First-principles data

DFT (r2SCAN) gives Nb solute at the Σ7(21-30)[0001] STGB in hcp Ru (lowest-energy site, one solute atom per 0.61 nm²) a shortest Nb–Ru interatomic distance involving the solute of 2.68 Å, a Bader charge of solute Nb of 1.33 e, a Hirshfeld magnetic moment of the Nb solute of 0.00 Bohr magnetons and a Voronoi volume of the Nb solute of 17.1 Å3.